At the DFT (r2SCAN) level, TaWSi4 in P4/mmm shows a shear modulus G of 186 GPa and a modulus of elasticity of 432 GPa.